DFT results

Mn-decorated Σ3(112)/[11̄0] STGB in fcc-Ir, substituting for Ir, 2.76 solute atoms per nm² | DFT-r2SCAN | shortest Mn-Ir distance 2.67 Å | Bader charge of the Mn solute 1.02 e | expansion normal to the boundary, relative to the clean one -0.02 Å | magnetic moment of the Mn solute 3.47 μB